DFT results

ωB97M-V/SMD//B3LYP-D4 predicts that the fifth transition state in the aqueous oxidation of the Cd-Te bond of Cd(OH)(H2O)2-TeH (a cluster model of CdTe) by H2O2 (3 further explicit waters, etchant at 1 mol/L, multistep oxidation; at this point: H transfer) has a Wiberg bond index (WBI) for the Cd-Te bond to the departing group of 0.28, an IAO-derived charge of the cadmium center of 1.48 e and a charge of the departing Te atom in the intrinsic atomic orbital basis of 0.61 e.